{"formula": "Be2NiCo3Si2", "sg": "Pn-3m, cubic", "case": "H at an interstitial site", "xc": "DFT-r2SCAN", "single-atom hydrogen binding energy in the host [eV]": -1.30, "ΔV on adding one H atom [Å3]": 3.1, "net spin moment change of the simulation cell after inserting one hydrogen atom [μB]": 2.38}
{"formula": "In7Pt2Ca", "sg": "I4/mmm, tetragonal", "case": "(1 0 3) face", "xc": "DFT-r2SCAN", "electron work function [eV]": 3.53}
{"formula": "AlCsAs2S5", "sg": "P1, triclinic", "xc": "DFT-r2SCAN", "atomic volume [A^3/atom]": 28.2}
{"formula": "Be3Zn2Si5N10", "sg": "Pc, monoclinic", "xc": "DFT-r2SCAN", "G [GPa]": 156, "Young's modulus E [GPa]": 379}
{"formula": "MgRb2Se2", "sg": "Ibam, orthorhombic", "xc": "the study of doping limits (r2SCAN+rVV10, against HSE06's band edges)", "p-type Fermi-level pinning energy above the valence-band maximum [eV]": 0.00, "depth of the n-type pinning level below the bottom of the conduction band [eV]": -0.25, "larger of the n-type and p-type doping limits [eV]": 0.00}
{"formula": "NiSr2Si2", "sg": "C2/m, monoclinic", "xc": "DFT-r2SCAN", "E_f [eV atom⁻¹]": -0.45}
{"formula": "Al4Rh2LaCa", "sg": "P2_1/m, monoclinic", "xc": "DFT-PBEsol", "volumetric mass density [g/cm³]": 5.26, "energy relative to the most stable decomposition products [meV atom⁻¹]": 17, "density of states at the Fermi energy [per eV per atom]": 0.39}
{"formula": "AuZr", "sg": "P4mm, tetragonal", "case": "(1 1 0) face", "xc": "DFT-r2SCAN", "electron work function [eV]": 4.05}
{"formula": "Ga2CoLi", "sg": "Fm-3m, cubic", "xc": "r2SCAN+rVV10", "volumetric mass density [g/cm³]": 7.01, "energy relative to the most stable decomposition products [meV atom⁻¹]": 61, "cohesive energy of the solid [eV atom⁻¹]": 3.40, "density of states at the Fermi energy [per eV per atom]": 0.50}
{"formula": "CoNi16Si7O32", "sg": "Cm, monoclinic", "xc": "r2SCAN+U", "energy of the FM state above the lowest magnetic order (collinear or noncollinear) [meV per magnetic atom]": 26}
{"formula": "ZnAl2GeAs4", "sg": "I-42m", "xc": "DFT-r2SCAN", "electronic part of the relative permittivity at the r²SCAN level": 10.35}
{"formula": "Sn2K2O3", "sg": "R32, rhombohedral", "xc": "r2SCAN+rVV10", "net magnetic moment μ [μB/atom]": 0.00}